Calculated properties

formula, space group, case, theory, remark, result
Si(110) slab with one H adsorbed on each Si atom of the top layer, -, "reaction Si-H* + AsH3 → Si-AsH2* + H2, at a gas pressure of 10 Pa, in a 1.25 nm² simulation cell", transition-state theory on r2SCAN+rVV10, this method missed its lab check on sticking probabilities, "Arrhenius activation energy at 250 °C, relative to the adsorbed state 1.99 eV; log10 of the forward prefactor in s⁻¹ at 250 °C, with the adsorbed state as the initial state 11.6; decadic logarithm of the rate coefficient in s⁻¹ for reaction out of the adsorbed state at 250 °C -7.6; decadic logarithm of the reverse reaction rate constant, k in s⁻¹, at 250 °C -12.0; log10 of the probability of reaction per gas-surface collision at 250 °C -21.1"
bare Ru(0001) surface, -, "Cl atom (bonded to 3 Ru of the surface) of reacted SiCl2 (split into ClSi (on Ru) and Cl (on Ru)), coverage = 0.99/nm2", r2SCAN+rVV10, other products may be lower, shortest adsorbate–surface Cl–Ru distance 2.45 angstrom; distance from Cl to the farthest surface Ru atom bonded to it 2.50 angstrom; z − z(top heavy atom of the adsorbate-free surface) 1.9 angstrom
"TiN(111) covered by a complete O layer continuing the N sublattice, with H on one third of the O atoms", -, "reaction OH* + Hacac → acac* + H2O (Hacac = acetylacetone (enol)), at a gas pressure of 10 Pa, in a 0.93 nm² simulation cell", transition-state theory on r2SCAN+rVV10, this method missed its lab check on sticking probabilities; a higher saddle may lie on the way, "base-10 logarithm of the per-site net rate in s⁻¹ at 150 °C, assuming no competing reactions -24.6; base-10 logarithm of the per-site net rate in s⁻¹ at 250 °C, assuming no competing reactions -20.0; base-10 logarithm of the per-site net rate in s⁻¹ at 350 °C, assuming no competing reactions -16.9; base-10 logarithm of the per-site net rate in s⁻¹ at 450 °C, assuming no competing reactions -14.6"
the reaction CCHO* + O* → CCO* + OH* on Mo(111), -, -, r2SCAN+rVV10//rev-vdW-DF2, the same calculation in rev-vdW-DF2 missed its lab check, energy barrier measured from the isolated adsorbed reactants 1.27 eV
gadolinium- and cerium-doped Pca2_1 Hf0.5Zr0.5O2 with the two dopants on 6.25% and 3.12% of the cation sites respectively and 1.56% of the O sites vacant for charge compensation, -, "zero stress, one Zr15Hf14Gd2CeO63 special quasirandom structure (SQS)", r2SCAN+rVV10, -, cell volume per cation 34.18 Å3; average polar anion displacement relative to the fluorite structure 0.262 angstrom
heavily doped Ge (Fd-3m) with Al substituting for 1.85% of the host atoms (8.1×10²⁰ cm⁻³), -, "periodic dopants in the neutral charge state, undoped r2SCAN lattice vectors, spin-orbit effects omitted, bottom of the conduction band taken at L", TASK on r2SCAN geometries, not checked against measurements, hole Fermi energy (Ev − EF) with the acceptors replaced by host atoms and their holes compensated by jellium 0.400 eV
one Mo atom on a free-standing octahedral (1T) ZrS2 monolayer missing one S atom from the upper face and a nearest S atom from the lower face, -, at the transition state for crossing the sheet, r2SCAN+rVV10, -, "atom–sheet distance, measured from the sheet's mid-plane 0.00 angstrom; Bader charge of Mo -0.18 e; distance of closest approach between Mo and S atoms 2.48 angstrom; distance of closest approach between Mo and Zr atoms 2.49 angstrom; distortion energy of the sheet 1.39 eV"
amorphous Ga-Zn oxide (Ga:Zn = 1:1), -, "O atom (bonded to 1 Ga and 2 Zn at 1.81 to 1.92 Å), defect-free, quenched sample 2", LAK on r2SCAN geometries, "such values missed their lab check; a learned potential made the glass; the sign means little, as η is near 1", ¹⁷O quadrupolar coupling constant C_Q 4.15 MHz
4H-SiC, -, "Mg dopant on a Si site paired with an interstitial H atom, 4H polytype, charge 0, spin 1/2, on the quasi-cubic site of Si, about C1 symmetry, nucleus: H with 1 C at 1.08 Å and 1 Mg at 1.75 Å, part of the defect, 3.04 Å from the atom with the most spin", HSE06, -, ¹H isotropic hyperfine coupling constant 0.24 MHz; electron–nuclear dipolar coupling A_dip of ¹H (A∥ = A_iso + 2A_dip) 1.51 MHz; Voronoi atomic spin population ρ 0.004 electrons
the gas-phase dissociative electron attachment e⁻ + AlCl3(py) → AlCl2(py)⁻ (as loosely held pieces) + Cl, -, py: pyridine, r2SCAN-D4//ωB97X-D3(BJ), not checked against measurements; a ground state's spin is unsure, reaction threshold energy from thermochemistry at 0 K 4.15 eV
"Ca adatom on porous free-standing graphene lacking one six-atom ring, the 6 dangling-bond edge atoms each capped by one H", -, at the transition state for crossing the sheet, r2SCAN+rVV10, -, distortion energy of the sheet 2.36 eV
gas-phase protolysis MoO2Br2 + CH3CH(CH3)OH → MoO2(CH3CH(CH3)O)Br + HBr, -, -, ωB97X-D3(BJ), -, r(Mo–O) for the bond formed in the first product 1.84 angstrom; BO_Mayer(Mo–O) of the new bond in product 1 0.97; q_Hirshfeld(Mo) in product 1 0.90 e; H-Br bond length in the second product (bond formed by the reaction) 1.42 angstrom; MBO of the newly formed H–Br bond in product 2 0.99
Au2InGa2, "P63/mmc, hexagonal", after r2SCAN structural relaxation, LAK + Boltzmann transport with a constant mean free path, not checked against measurements, "[ρ(B) − ρ(0)]/ρ(0) (orbital, B ⊥ J, mean of three axes, Bλ = 100 T nm) 1.7 %; [ρ(B) − ρ(0)]/ρ(0) (orbital, B ⊥ J, mean of three axes, Bλ = 1000 T nm) 39 %; relative resistivity change from orbital motion in a longitudinal magnetic field, averaged over three axes at Bℓ = 100 T nm 0.54 %; relative resistivity change from orbital motion in a longitudinal magnetic field, averaged over three axes at Bℓ = 1000 T nm 9.9 %"
Cl atom elimination from MoOCl(OH) upon gas-phase electron capture to leave the MoO(OH)⁻ anion, -, -, r2SCAN-D4//ωB97X-D3(BJ), not checked against measurements, reaction threshold energy from thermochemistry at 0 K 3.59 eV
the gas-phase reaction Li(OtBu) → Li(OH) + Me2C=CH2, -, -, CCSD(T)//PBE0-D3(BJ), not checked against measurements, ΔH‡_298K for a single step 245.6 kJ/mol
*C2H2 + *O → *CHC + *OH on W(110), -, -, RPBE//rev-vdW-DF2, not checked against measurements, reaction energy with each species adsorbed separately 1.31 eV